First-principles data

hydroxylated wz-ZnO(0001) (5.6 μ-OH nm⁻²), surface Zn atom (bonded to 3 O, and to Cl of the adsorbate; 1.3 Å below the adsorbate-free surface's top heavy atom) beside reacted SiH2Cl2 (split into ClH2Si (on O) and Cl (on Zn)), coverage 0.92 per nm² by r2SCAN ΔSCF on r2SCAN+rVV10 geometries (remark: its lab check passed, but had no case like this; the slab has an unscreened polarization field; the slab's own field lowers the top's lines by roughly 0.2 eV against the substrate's; its calibration, in a metal, may not carry over; other products may be lower) → binding energy E_b of the zinc 2p3/2 level with respect to the vacuum level of the surface without adsorbates (calibrated to one measured line) 1024.40 eV